NaPuO2 (sodium plutonium oxide) (space group C2/c, No. 15); HSE06; computed smallest direct gap 2.01 eV